{"compound": "methylated amorphous SiO₂ with 2.8 Si-CH₃/nm² and 1.4 OH/nm² (model of SiOCH)", "system": "aniline adsorbed, 1.45 nm² cell", "method": "rev-vdW-DF2//r2SCAN+rVV10", "remark": "not checked against measurements; one patch of a glass that a learned potential made; the slab may have a lower form", "molecular adsorption energy (negative if bound) [eV]": -0.91}
{"compound": "clean (0001) facet of Ru", "system": "MoO2Cl2 adsorbed on a full inhibitor layer of acetic acid (bound by AcOH → C2H3O2* + ½ H2; 7.6 per nm²), 1.57 nm² cell", "method": "optB88-vdW//r2SCAN+rVV10", "remark": "not checked against measurements; the adsorbed precursor is ionized, so this holds only at about one per cell", "molecular adsorption energy (negative if bound) [eV]": -0.79}
{"compound": "amorphous Si3N4 with 4.3 NH2 and 4.3 NH per nm²", "system": "HfCl4 adsorbed on a full inhibitor layer of 2,2,6,6-tetramethyl-3,5-heptanedione (enol) (bound by Hthd + NH2* → C11H19O2* + NH3; 1.7 per nm²), 1.16 nm² cell", "method": "rev-vdW-DF2//r2SCAN+rVV10", "remark": "not checked against measurements; one patch of a glass that a learned potential made; the slab has a lower form", "molecular adsorption energy (negative if bound) [eV]": -0.37}
{"compound": "clean (110) facet of W", "system": "MoOF4 adsorbed on a full inhibitor layer of acetylacetone (enol) (bound by Hacac → C5H7O2* + ½ H2; 2.7 per nm²), less one molecule per cell,, 1.48 nm² cell", "method": "r2SCAN+rVV10", "remark": "not checked against measurements", "molecular adsorption energy (negative if bound) [eV]": -4.58}